| Crystal | Case | Theory | Remark | ¹⁷O quadrupolar coupling constant C_Q [MHz] | Quadrupolar asymmetry parameter ηQ |
|---|---|---|---|---|---|
| amorphous InGaZnO_x (In/Ga/Zn molar ratio 3/1/2) | O atom (bonded to 2 Ga and 1 Zn at 1.83 to 1.94 Å) (the lower in coupling of 2 such), quenched structure 4, no defects | r²SCAN | such values missed their lab check; a learned potential made the glass | 4.89 | 0.43 |